DFT results

Crystal  System  Functional  Remark  Standard free energy change ΔG° at 25 °C [kJ/mol]
aqueous conversion of [Mg(C2H4O7P2)(H2O)4]²⁻ (octahedral, singlet, ligand bound by 2 phosphoryl O, protonated at alcohol O) to [Mg(C2H5O7P2)(OH)(H2O)]²⁻ (tetrahedral, singlet, ligand bound by 2 phosphoryl O, protonated at alcohol O and phosphoryl O)  balanced by liquid water; ligand, in any protonation state: 1-hydroxyethane-1,1-diphosphonate  r²SCAN-D4/SMD//B3LYP-D4 with no outer waters  not checked against measurements  31.7
aqueous conversion of [MoO2(C2H4NO2)(OH)(H2O)] (distorted octahedral, singlet, ligand bound by 1 amine N and 1 carboxyl O) to [MoO2(C2H4NO2)(OH)] (trigonal bipyramidal, singlet, ligand bound by 1 amine N and 1 carboxyl O)  balanced by liquid water; ligand, in any protonation state: glycinate  r²SCAN-D4/SMD//B3LYP-D4 with no outer waters  not checked against measurements  4.0
aqueous conversion of [Ru(C7H4O3)(H2O)4]⁺ (octahedral, doublet, ligand bound by 1 carboxyl O and 1 phenolic O) to [Ru(C7H5O3)(OH)(H2O)4]⁺ (octahedral, doublet, ligand bound by 1 carboxyl O, protonated at phenolic O)  balanced by liquid water; ligand, in any protonation state: salicylate  ωB97M-V/SMD//B3LYP-D4 with no outer waters  not checked against measurements  12.7
aqueous conversion of [Co(CHN4)(H2O)5]⁺ (octahedral, quartet, ligand bound by 1 ring N) to [Co(CHN4)(H2O)4]⁺ (trigonal bipyramidal, quartet, ligand bound by 1 ring N)  balanced by liquid water; ligand, in any protonation state: tetrazolate  PBE0-D3(BJ)/SMD//B3LYP-D4 with no outer waters  not checked against measurements  14.7
aqueous conversion of [Co(C2H3O2)2(H2O)4] (octahedral, quartet, ligand bound by 2 carboxyl O) to [Co(C2H3O2)2(H2O)2] (octahedral, quartet, ligand bound by 4 carboxyl O)  balanced by liquid water; ligand, in any protonation state: acetate  r²SCAN-D4/SMD//B3LYP-D4 with no outer waters  not checked against measurements  -2.4
the aqueous conversion of [Hf(C3H2O4)2(H2O)3] (capped trigonal prismatic, singlet, ligand bound by 4 carboxyl O) to [Hf(C3H2O4)(C3H3O4)(OH)(H2O)3] (pentagonal bipyramidal, singlet, ligand bound by 3 carboxyl O, protonated at carboxyl O)  balanced by liquid water; ligand, in any protonation state: malonate  ωB97M-V/SMD//B3LYP-D4 with 12 explicit outer waters and a learned potential's vibrations  not checked against measurements; unsure by about 10 kJ/mol  32.0
the aqueous conversion of [Fe(CN)5(H2O)]³⁻ (octahedral, singlet, ligand bound by 5 C) to [Fe(CN)5]³⁻ (trigonal bipyramidal, quintet, ligand bound by 5 C)  balanced by liquid water; ligand, in any protonation state: cyanide  r²SCAN-D4/SMD//B3LYP-D4 with no outer waters  not checked against measurements; a species may have a lower form  138.8
the aqueous conversion of [Cu(HO2)(H2O)4]⁺ (square pyramidal, doublet, ligand bound by 1 O, protonated at O) to [Cu(HO2)(H2O)3]⁺ (square planar, doublet, ligand bound by 1 O, protonated at O)  balanced by liquid water; ligand, in any protonation state: peroxide  r²SCAN-D4/SMD//B3LYP-D4 with no outer waters  not checked against measurements  7.7
aqueous conversion of [Cr(OH)4(H2O)2]⁻ (octahedral, quartet) to [Cr(OH)4(H2O)]⁻ (square pyramidal, quartet)  water gained or lost referenced to the liquid  r²SCAN-D4/SMD//B3LYP-D4 with no outer waters  not checked against measurements  21.2
aqueous conversion of [Ni(C2H7NO)2(H2O)2]²⁺ (octahedral, triplet, ligand bound by 2 alcohol OH and 2 amine N, protonated at coordinated alcohol O ×2) to [Ni(C2H7NO)2(H2O)3]²⁺ (octahedral, triplet, ligand bound by 2 alcohol OH and 1 amine N, protonated at coordinated alcohol O ×2)  balanced by liquid water; ligand, in any protonation state: ethanolamine  PBE0-D3(BJ)/SMD//B3LYP-D4 with no outer waters  not checked against measurements  29.6
aqueous conversion of [Ru(C3H6NO2)(H2O)4]²⁺ (octahedral, doublet, ligand bound by 1 amine N and 1 carboxyl O) to [Ru(C3H7NO2)(OH)(H2O)3]²⁺ (octahedral, doublet, ligand bound by 1 amine N and 1 carboxyl O, protonated at carboxyl O)  balanced by liquid water; ligand, in any protonation state: β-alaninate  PBE0-D3(BJ)/SMD//B3LYP-D4 with no outer waters  not checked against measurements  6.3
aqueous conversion of [Fe(CN)3(H2O)3]⁻ (octahedral, quintet, ligand bound by 3 C) to [Fe(CN)3(H2O)2]⁻ (trigonal bipyramidal, quintet, ligand bound by 3 C)  balanced by liquid water; ligand, in any protonation state: cyanide  LC-ωPBE-D3(BJ)/SMD//B3LYP-D4 with no outer waters  not checked against measurements; a species may have a lower form  -15.1
aqueous conversion of [Sn(NH2OH)(H2O)5]²⁺ (distorted pentagonal pyramidal, singlet, ligand bound by 1 O on N, protonated at amine N) to [Sn(NH2OH)(H2O)3]²⁺ (seesaw, singlet, ligand bound by 1 O on N, protonated at amine N)  balanced by liquid water; ligand, in any protonation state: hydroxylamine  LC-ωPBE-D3(BJ)/SMD//B3LYP-D4 with no outer waters  not checked against measurements  -14.0
aqueous conversion of [GeF3(OH)2]⁻ (trigonal bipyramidal, singlet) to [GeF3(OH)2(H2O)]⁻ (octahedral, singlet)  water gained or lost referenced to the liquid  LC-ωPBE-D3(BJ)/SMD//B3LYP-D4 with no outer waters  not checked against measurements  30.9
the aqueous conversion of [SiF3(OH)(H2O)] (trigonal bipyramidal, singlet) to [SiF3(OH)] (tetrahedral, singlet)  balanced by liquid water  ωB97M-V/SMD//B3LYP-D4 with no outer waters  not checked against measurements  -10.6
aqueous conversion of [Hg(H2O)6]²⁺ (octahedral, singlet) to [Hg(H2O)5]²⁺ (trigonal bipyramidal, singlet)  water gained or lost referenced to the liquid  r²SCAN-D4/SMD//B3LYP-D4 with no outer waters  not checked against measurements  10.8